Zr2Ti3Si4 [P21/c] by r2SCAN meta-GGA -> formation energy -0.97 eV per atom
As$_4$SO$_3$ [P1, no. 1] by HSE06+D3(BJ) -> formation energy -0.46 eV per atom
AuBi2As [R3m] by r2SCAN meta-GGA -> formation energy 0.10 eV per atom
orthorhombic Bi$_2$SiO$_5$ [Cmc2$_1$, no. 36] by SevenNet-0+D3(BJ) (machine-learned potential) -> formation energy -1.97 eV per atom
ordered CdSe$_{0.25}$S$_{0.25}$Te$_{0.5}$ [Pm, no. 6] by DFT-LDA (remark: doubtful: it includes the strain energy of another functional's geometry) -> formation energy -0.42 eV per atom
K2Au4AsPSe8 [P222] by r2SCAN+D3(BJ) (remark: doubtful: it includes the strain energy of another functional's geometry) -> formation energy -0.37 eV per atom
TiSr$_4$Ba$_2$O$_8$ [I4/mmm, no. 139] by r2SCAN meta-GGA -> formation energy -3.02 eV per atom
AuAgCs$_2$F$_6$ [I4/mmm, no. 139] by AM05 (remark: doubtful: it includes the strain energy of another functional's geometry) -> formation energy -1.75 eV per atom
NiPt$_3$Fe$_4$ [C2/m, no. 12] by HSE06 hybrid DFT (remark: doubtful: it includes the strain energy of another functional's geometry) -> formation energy -0.43 eV per atom
ordered Cd$_{0.25}$Hg$_{0.75}$S [Pm$\bar{3}$m, no. 221] by RPA@r2SCAN -> formation energy -0.27 eV per atom
TiCoP [Pnma] by PET-OMat-S (machine-learned potential) -> formation energy -1.13 eV per atom
PtCu2 [P-3m1] by r2SCAN+SOC (remark: doubtful: it includes the strain energy of another functional's geometry) -> formation energy -0.09 eV per atom
Al$_9$Nb$_2$Ta [C2/m, no. 12] by DFT (PBEsol) -> formation energy -0.40 eV per atom
Ni$_9$TiZrY [R3m, no. 160] by SevenNet-l3i5 (machine-learned potential) -> formation energy -0.42 eV per atom
CaSr$_2$Ba$_3$ [Cmmm, no. 65] by optB88-vdW (remark: doubtful: it includes the strain energy of another functional's geometry) -> formation energy 0.02 eV per atom
TiTaMo2 [Cmcm] by SevenNet-0 (machine-learned potential) -> formation energy -0.34 eV per atom
ordered W$_{0.5}$Mo$_{0.5}$AlN$_2$ [P3m1, no. 156] by HSE06 hybrid DFT (remark: doubtful: it includes the strain energy of another functional's geometry) -> formation energy -0.69 eV per atom
K2RuBr6 [C2/m] by r2SCAN meta-GGA -> formation energy -1.26 eV per atom
Y$_2$MgGeO$_6$ [R$\bar{3}$, no. 148] by r2SCAN+rVV10 -> formation energy -3.17 eV per atom
ordered PdTeSe$_{0.5}$S$_{0.5}$ [P2$_1$, no. 4] by r2SCAN meta-GGA (remark: doubtful: it includes the strain energy of another functional's geometry) -> formation energy -0.22 eV per atom
GaNi$_2$Y [P6$_3$/mmc, no. 194] by DFT-LDA (remark: doubtful: it includes the strain energy of another functional's geometry) -> formation energy -0.57 eV per atom
CdCa$_2$Sb$_2$ [Cmc2$_1$, no. 36] by PBEsol+D3(BJ) (remark: doubtful: it includes the strain energy of another functional's geometry) -> formation energy -0.80 eV per atom
TaRb$_3$S$_2$Se$_2$ [Fmm2, no. 42] by DFT (PBEsol) -> formation energy -1.17 eV per atom
SrSnCdSb2 [Cmc21] by DFT (PBEsol) -> formation energy -0.43 eV per atom
α-quartz GeO$_2$ [P3$_2$21, no. 154] by MACE-MPA-0 (machine-learned potential) -> formation energy -1.79 eV per atom [experimental value: formation enthalpy -537.6 kJ/mol (hexagonal)]
TaAlB [Cmcm] by r2SCAN+SOC (remark: doubtful: it includes the strain energy of another functional's geometry) -> formation energy -0.55 eV per atom
Al$_2$GeTe [I$\bar{4}$2d, no. 122] by MS2 (remark: doubtful: it includes the strain energy of another functional's geometry) -> formation energy -0.25 eV per atom
Cu3Al2InSe6 [C2] by optB88-vdW -> formation energy -0.47 eV per atom
In$_3$Au$_2$ [P$\bar{3}$m1, no. 164] by r2SCAN+SOC (remark: doubtful: it includes the strain energy of another functional's geometry) -> formation energy -0.23 eV per atom
Al$_2$PbS$_4$ [P4/nbm, no. 125] by mBEEF (remark: doubtful: it includes the strain energy of another functional's geometry) -> formation energy -1.09 eV per atom
AgCu4 [P4/mmm] by r2SCAN+SOC (remark: doubtful: it includes the strain energy of another functional's geometry) -> formation energy 0.07 eV per atom
Zn$_2$PdY$_3$ [P4/mmm, no. 123] by MACE-MPA-0 (machine-learned potential) -> formation energy -0.55 eV per atom